Simulation summary

Crystal & System & Functional & Remark & ¹⁷O NMR quadrupolar coupling parameter C_Q [MHz] & Electric-field-gradient (EFG) asymmetry η \\
\hline
amorphous InGaZnO4 of low density (5.53 g/cm³) & O atom (bonded to 2 In, 1 Ga and 1 Zn; 2.61 Å from the defect) at interstitial H (charge -1; as a hydroxyl; nearest metals In at 2.5 Å, In at 2.7 Å, Ga at 2.9 Å, In at 3.0 Å and Ga at 3.0 Å) & r2SCAN & such values missed their lab check; a learned potential made the glass; it may ionize in a larger cell; metals trap two of the electrons, and in HSE06 such forms are almost never as stable as charge +1; the sign means little, as η is near 1 & 1.90 & 0.99 \\